First-principles data

bare a-HfO2 slab, etch step (*Br)2(*O)2HfBr2 → the surface without it + HfBr4(g) (HfBr4 leaving; once the site has reacted with 4 HBr), A = 1.19 nm² per surface cell by r2SCAN+rVV10 (remark: it's only for a move to another site; one patch of a glass that a learned potential made; the saddle may be that of another motion) -> zero-point correction to the activation barrier (from an intermediate) -0.01 eV
otherwise chlorine-terminated Si(001) 2x1 surface with rebonded SB-type steps, reaction H* + H* → H2(g) (recombinative desorption) at two neighbouring rebonded atoms at a step's foot (Ge-H and Ge-H), lateral cell area of 4.73 nm² by r2SCAN+rVV10 -> zero-point energy correction to the activation energy -0.08 eV
HfF4(100) facet, ligand transfer F* + Ga(NMe2)3 → NMe2* + GaF(NMe2)2, which hands NMe2 to a top Hf atom (originally bonded to 6 F), A = 1.52 nm² per surface cell by r2SCAN+rVV10 -> ΔZPE of activation from the adsorbed state 0.00 eV, zero-point vibrational energy correction to the TS energy, with separated reactants as the zero of energy 0.02 eV, zero-point energy correction to the pre-reaction adsorption energy 0.02 eV, ZPE(separated products) − ZPE(separated reactants) 0.01 eV
OH-covered amorphous SiO2 (4.1 nm⁻²), etch step (*O)3SiF + HF(g) → (*O)2SiF2 + *OH (HF breaking the Si-O back bond, with a neighbouring group of the surface as the proton's relay), 1.45 nm² cell, Si site starting with one 1.58 Å bond to F and 1.60, 1.61 and 1.63 Å bonds to O by r2SCAN+rVV10 (remark: one patch of a glass that a learned potential made; one site of one small amorphous model; the reference surface relaxed to a lower form; the surface is metastable, as it has a lower form) -> ΔZPE of activation from the adsorbed state -0.07 eV, zero-point vibrational energy correction to the TS energy, with separated reactants as the zero of energy 0.01 eV, zero-point energy correction to the pre-reaction adsorption energy 0.08 eV, zero-point energy correction to the reaction energy, from separated reactants to product 0.09 eV